According to PBE, the (0001) surface plane of hcp zinc (film 20.9 angstroms in thickness) has a WF of 4.15 eV. As measured, the (0001) surface of Zn (P63/mmc) has a work function of 4.26 eV ((0001) face, photoelectric).
At the PBEsol level, a neutral Ti vacancy in ordered Zr0.5Ti0.5N in R-3m (simulation box of 32 atoms) shows an average outward movement of the atoms coordinating the defect site of 0.092 angstrom and a largest atomic shift in the host crystal of 0.105 angstrom.
At the PBEsol level, the (010) surface of Pt2S2SeTe in Cm (7.5 Å film) (remark: doubtful: it includes the strain energy of another functional's geometry) shows an E_surf of 1.12 J m⁻².
At the AM05 level, ordered Mg0.5Zn0.5Se in P6_3mc shows an elastic Debye temperature θD of 246.1 K.
According to PBEsol, the (11-20) surface plane of GeSiCSn in P3m1 (film 5.6 angstroms in thickness) has a WF of 4.94 eV.
At the PBEsol level, the (010) surface plane of iron diarsenide in Pnnm (film 18.0 angstroms in thickness) shows a WF of 4.98 eV.
According to PBE, KNaPdH4 in I-4m2 has a computed band gap Eg of 2.34 eV.
At the LAK level, Sr2SnTiO6 in P4mm (remark: doubtful: it includes the strain energy of another functional's geometry) shows a heat of formation of -3.02 eV per atom.